DFT results

B2 PdAl [Pm-3m], +1% uniaxial deformation along [111], cell otherwise fixed; r2SCAN; near-Fermi-level density of states (DOS, window half-width ≈ 0.2 eV): 0.300 states/eV per atom; mean magnitude of the group velocity on the Fermi surface: 10.98 10⁵ m/s; elastic strain energy: 1.273 meV atom⁻¹; uniaxial normal stress (compression negative): 2.850 GPa
cinnabar-type HgO, +2% strain applied along the [11-20] axis; TASK; effective mass of electrons: 1.12 m₀
RbGeCl3 [Pmn21]; PBEsol; formation enthalpy: -1.3 eV/atom
PbPr2Sc2O7 [I4/mmm]; r2SCAN-L; total magnetic moment per atom: 0.3 μB per atom
tetragonal AlW4Mo5 [P4/mmm]; r2SCAN (remark: doubtful: two programs disagree under PBEsol); index of refraction at 589 nm: 3.633; extinction coefficient k at 589 nm: 4.123; extinction coefficient k at 193 nm: 3.221
rhombohedral Sn5Se6 [R-3m]; rev-vdW-DF2; atomic volume: 27 A^3/atom
trigonal ScCuP2Se6 [P-31c]; PBEsol; harmonic average of the effective mass of holes over crystal directions: 1.103 m₀
C16H10ZnN4O2 [P-1]; rSCAN; calculated E_g: 2.7 eV
monoclinic Rh3Co4Ni [Pm], +6.75% shear deformation between [100] and [010]; SevenNet-l3i5 (machine-learned potential); elastic strain energy: 13.50 meV atom⁻¹; shear stress τ: 5.080 GPa
orthorhombic Ti5Si [Cmmm]; HSE06 (remark: doubtful: the average over energy may be far from the value at the Fermi level itself, and can even change the other way); near-Fermi-level density of states (DOS, window half-width ≈ 0.2 eV): 0.512 states/eV per atom
tetragonal V5RhIn2 [P-4m2]; LDA; near-Fermi-level density of states (DOS, window half-width ≈ 0.2 eV): 0.771 states/eV per atom
cubic MgFeIr2 [Fm-3m]; SOGGA; atomic volume: 14 A^3/atom
tetragonal Cs2MoCl4IBr [I4mm]; vdW-DF-C09; near-Fermi-level density of states (DOS, window half-width ≈ 0.2 eV): 0.721 states/eV per atom; spin polarization P close to the Fermi level: 100 %; maximum site-projected spin moment: 1.614 μ_B
monoclinic K2Li2HfS4 [C2/m]; PBEsol; calculated direct band gap: 1.371 eV
RhCu [P3m1], at 2 GPa; WC; calculated E_g: 0.0 eV
Co3Rh3Pt2 [Pmm2]; SOGGA; near-Fermi-level density of states (DOS, window half-width ≈ 0.2 eV): 1.167 states/eV per atom; spin polarization P close to the Fermi level: -17.39 %; maximum site-projected spin moment: 1.964 μ_B